crystal	space group	case	functional	result
MgO	Fm-3m	B on Mg's site next to interstitial H, charge 0, C3v symmetry	HSE06 at r2SCAN's lattice	B-H bond distance at the defect site 1.141 Å
h-BN	P6_3/mmc, #194	(B_{N} + H_{i}) complex, at the measured lattice, charge -1, Cs symmetry	HSE06	d_min(B–H) at the defect 1.213 Å